Simulation summary

* bare (110) face of RuAl, surface Ru atom (bonded to 6 Al and 4 Ru, and to 2 C of the adsorbate; 0.2 Å above the adsorbate-free surface's top heavy atom) beside intact adsorbed Mo(CO)6, surface concentration Γ = 1.00 nm⁻²: RPBE ΔSCF on r2SCAN+rVV10 geometries (remark: its lab check passed, but had no case like this; at best metastable, as a reacted form is lower) XPS chemical shift of Ru 3d5/2 from the substrate component 0.49 eV